{"compound": "amorphous GeO2 network", "system": "reaction Ge-O + CH3OH → Ge-OCH3 + H-O of one molecule with one Ge-O bond, at one 1.77 Å bond picked for a low product, with the attacked Ge bonded to 4 O, and the leaving O to 2 Ge at an angle of 111° to the bond", "method": "PBE0-D3(BJ) on r2SCAN+rVV10 geometries", "remark": "a learned potential made the glass", "calculated gap of the cell at Γ (before the molecule comes) [eV]": 6.01, "calculated gap of the cell at Γ (with the molecule beside it, before it reacts) [eV]": 5.72}
{"compound": "vacuum-separated Hf0.5Zr0.5O2 (001) slab containing 6 cation layers and constructed from the monoclinic structure (space group P21/c)", "system": "Hf and Zr in alternate planes, 2×1 cell, bare, doped with 1 Mg for Hf and 1 O vacancy per 53 Å² cell, dopants in the second cation layer at the face with the lower vacuum level before doping", "method": "r2SCAN+rVV10", "remark": "not checked against measurements", "mean effective coordination number of Mg": 4.7, "mean bond length of Mg [Å]": 2.006, "mean Bader charge of Mg [e]": 1.68, "shortest distance from Mg to O vacancy [Å]": 2.89, "mean change in the bond vectors far from the dopants [Å]": 0.05}
{"compound": "bare Cu(100)", "system": "one impact of a neutral 50 eV Ar atom, incident along the normal, on a line that passes 0.95 Å from Cu at the top and 1.75 Å from Cu at the top, slab at 0 K, depths below the host's highest atom, negative above it", "method": "r2SCAN molecular dynamics", "remark": "one trajectory, not a mean", "gain in potential energy (at 0.8 fs) [eV]": -0.03, "gain in potential energy (at 5 fs) [eV]": -0.02, "gain in potential energy (at 9.2 fs) [eV]": 0.16, "gain in potential energy (at 13.4 fs) [eV]": 1.18, "gain in potential energy (at 17.7 fs) [eV]": 7.27, "gain in potential energy (at 21.7 fs) [eV]": 19.80}
{"compound": "the reaction Zr(N(CH3)2)3(Cp)* → Zr(N(CH3)2)2(Cp)* + N(CH3)2* on Si-terminated ZrSi2(021) (axes c < a < b)", "method": "harmonic transition-state theory on rev-vdW-DF2", "remark": "this method missed its lab check on barriers", "log10 of the forward rate constant in s⁻¹ (200 °C)": 8.2, "log10 of the forward rate constant in s⁻¹ (300 °C)": 8.9, "log10 of the forward rate constant in s⁻¹ (400 °C)": 9.4, "log10 of the backward rate constant in s⁻¹ (300 °C, per site at unit coverages)": -6.6, "log10 of the reaction probability per collision from the gas (300 °C)": -0.6}
{"compound": "a-InGaZnO4 with 6.9 surface OH sites per nm²", "system": "band of the bend of OH bonded to Ga and Hf (the lower in wavenumber of 2 such; one mode per cell) at the reacting site after the step O-H* + HfCl4 → O-HfCl3* + HCl, 1.2 nm² cell", "method": "PBEsol", "remark": "not checked against measurements; one small patch, and a learned potential made the glass; the product may have lower forms", "infrared intensity (per cell, field normal to the surface) [km/mol]": 4.0}
{"compound": "Si-C scission of SiF3-CH2NH2 by OH⁻ in water, modelling a low-k film before or after plasma exposure", "system": "3 further explicit waters, etchant at 1 mol/L, associative path", "method": "r2SCAN-D4/SMD//B3LYP-D4", "remark": "this method missed its lab check; the change with temperature is unreliable", "log10 of the Eyring rate per bond in s⁻¹ (80 °C, 1 mol/L of etchant)": -2.8}
{"compound": "amorphous In-Zn oxide (In:Zn = 2:1)", "system": "O atom (bonded to 3 In and 1 Zn; 3.71 Å from the defect) at an O vacancy holding one H (charge +1; as H on metal; the missing O was bonded to 3 In and 1 Zn; nearest metals In at 2.0 Å, Zn at 2.2 Å, In at 2.2 Å, In at 2.7 Å and Zn at 3.3 Å)", "method": "r²SCAN", "remark": "not checked against measurements; a learned potential made the glass; without the cell's charged background, about 0.2 eV higher per unit of positive charge; with the core hole its sign may differ", "initial-state O 1s binding-energy shift (relative to its element's mean in the defect-free film) [eV]": 0.47, "initial-state O 1s binding-energy shift (relative to the same atom without the defect) [eV]": -0.03}
{"compound": "OsSi", "space_group": "Pm-3m", "system": "randomly distributed substitutional Os on Si sites, 6.1 per 100 lattice sites, or 12% of the Si sites, begun with parallel moments", "method": "PBEsol", "remark": "relaxed without spin", "density [g/cm³]": 15.2, "volume change from the perfect crystal with as many sites (uncertain by 0.5 points or more) [%]": 2.6}
{"compound": "α-cristobalite SiO2(101) with 4.9 single silanols per nm²", "system": "band of the Si-O stretch of OH bonded to Si (2 modes per cell) at the reacting site before the step Hf-O-H* + SiH(NMe2)3 → Hf-O-SiH(NMe2)2* + HNMe2 (earlier: HfCl4 binds at O-H and loses Cl as HCl, then H2O replaces the grafted group's Cl with OH, releasing HCl (three times)), 1.6 nm² cell", "method": "r2SCAN+rVV10", "mean length of the stretching bonds [Å]": 1.615, "Cartesian force constant between the bond's two atoms (along the bond) [eV/Å²]": 28.1, "share of the named motion in the band [%]": 68}
{"compound": "luzonite-type Ga0.75Al0.25As", "system": "Y incorporated on the Ga sublattice (YGa), an ordered alloy", "method": "r2SCAN with HSE06 band edges", "only stable charge [e]": 0.00}
{"compound": "thermal ALD of molybdenum on the Mo(110) surface by alternating exposures to first Mo((CH3)3CN)2Cl2 and then Si2H6", "system": "doses: 10 Pa for 2 s then 100 Pa for 10 s, with 5 s purges", "method": "a mean-field microkinetic model on r2SCAN+rVV10//rev-vdW-DF2 (worse than guessing on published processes)", "remark": "this model missed its lab check; the model has no sink for the precursor's carbon, so any that stays limits growth; no growth of Mo, with solid Si3N4 favoured; that may be false, as this functional puts deposition too far uphill", "net Mo growth per cycle (100 °C) [atoms/nm²]": 0.00, "net Mo growth per cycle (200 °C) [atoms/nm²]": 0.00, "net Mo growth per cycle (300 °C) [atoms/nm²]": 0.00, "net Mo growth per cycle (400 °C) [atoms/nm²]": 0.00}
{"compound": "the aqueous cleavage of the Si-N bond of SiF3-NHSiH3 (a cluster model of silicon nitride) by H3PO4", "system": "4 further explicit waters, etchant at 1 mol/L, associative path", "method": "ωB97M-V/SMD//B3LYP-D4", "remark": "this method missed its lab check; another path, with a much lower barrier, may be taken instead; ωB97M-V's Si-N barriers are far below those from measured etch rates", "Gibbs energy barrier at 25 °C (largest rise from the reactants or any minimum reached first) [kJ/mol]": 47.7, "log10 of the Eyring rate per bond in s⁻¹ (25 °C, 1 mol/L of etchant)": 4.4}